| Formula | Space group | Functional | Remark | Result |
|---|---|---|---|---|
| ordered K0.5Rb1.5PdH2 | Amm2, no. 38 | r²SCAN | - | harmonic average of the effective mass of holes over crystal directions 1.691 mₑ; largest normal-mode wavenumber at the simulation cell's Brillouin-zone center 1681 1/cm; ΔE_mix vs. I4/mmm Rb2PdH2 and I4/mmm K2PdH2 3.850 meV per atom |
| Pb5S3Te2 | I-4m2 | MVS | - | harmonic average of the effective mass of holes over crystal directions 0.326 mₑ |
| AlGa2P2Sb | Cm | r²SCAN | doubtful | harmonic average of the effective mass of holes over crystal directions 0.214 mₑ |
| Cs2I4Pb | C2/m, no. 12 | r²SCAN | - | harmonic average of the effective mass of holes over crystal directions 1.597 mₑ |
| LaLu3S8 | P1, no. 1 | PBEsol | - | harmonic average of the effective mass of holes over crystal directions 1.050 mₑ; VRH shear modulus G 28.91 GPa; E_Hill 77.03 GPa; Hill-averaged Poisson ratio 0.332; longitudinal wave speed c_L in a polycrystal 4.463 km s⁻¹ |
| GeS3SeZr | Cmc21, no. 36 | HSE06+D3(BJ) | - | harmonic average of the effective mass of holes over crystal directions 0.499 mₑ |
| GaNa3O8P2 | C2/m, no. 12 | r²SCAN | - | harmonic average of the effective mass of holes over crystal directions 1.878 mₑ |
| AgCa2IO6 | R3, no. 146 | LDA | doubtful | harmonic average of the effective mass of holes over crystal directions 3.985 mₑ |
| ordered Li2SiSe0.5S2.5 | P1, no. 1 | PBEsol | doubtful | harmonic average of the effective mass of holes over crystal directions 1.744 mₑ |
| Ba2O6PdTi | Fm-3m, no. 225 | rSCAN | doubtful | harmonic average of the effective mass of holes over crystal directions 2.950 mₑ |
| CaO3Pd | C2/m, no. 12 | LMBJ | doubtful | harmonic average of the effective mass of holes over crystal directions 3.164 mₑ |
| AlSbSeSi | P3m1, no. 156 | rev-vdW-DF2 | - | harmonic average of the effective mass of holes over crystal directions 0.320 mₑ; VRH shear modulus G 16.31 GPa; E_Hill 40.75 GPa; elastic stiffness coefficient c11 92.68 GPa; elastic stiffness coefficient c12 21.60 GPa; elastic stiffness coefficient c13 11.81 GPa |
| RbSbTe2 | R-3m, no. 166 | r²SCAN | doubtful | harmonic average of the effective mass of holes over crystal directions 0.966 mₑ |
| O6Ra2SnZr | Fm-3m, no. 225 | PBEsol | doubtful | harmonic average of the effective mass of holes over crystal directions 1.268 mₑ |
| Rb2CdF2Cl2 | I4/mmm | LDA | - | harmonic average of the effective mass of holes over crystal directions 3.901 mₑ |
| BiS2SeY | P2/m, no. 10 | HSE06+D3(BJ) | doubtful | harmonic average of the effective mass of holes over crystal directions 0.902 mₑ |
| In2MgS3Se | P1, no. 1 | HLE17 | doubtful | harmonic average of the effective mass of holes over crystal directions 0.784 mₑ |
| Pb2Cd2S3Te | Pm | optB88-vdW | - | harmonic average of the effective mass of holes over crystal directions 0.566 mₑ |
| MgCd2BeSe4 | Pm | r²SCAN | - | harmonic average of the effective mass of holes over crystal directions 0.436 mₑ |
| AuBr6Cs | R-3, no. 148 | TASK | - | harmonic average of the effective mass of holes over crystal directions 3.375 mₑ |
| Al6PAs5 | P-4m2 | TM | - | harmonic average of the effective mass of holes over crystal directions 0.287 mₑ |
| Ba2O6RhV | Fm-3m, no. 225 | PBEsol | doubtful: the gap is so narrow that the bands may be inverted | harmonic average of the effective mass of holes over crystal directions 2.095 mₑ |
| Ag2CaSnCl6 | R3 | r²SCAN | doubtful | harmonic average of the effective mass of holes over crystal directions 1.744 mₑ |
| Br2HY | P63/mmc, no. 194 | PBEsol+U+SOC | - | harmonic average of the effective mass of holes over crystal directions 1.059 mₑ |